Simulation summary

At the optB88-vdW level, RbPbI2Br (Pmmm) shows a mean electron mass of 0.25 electron masses.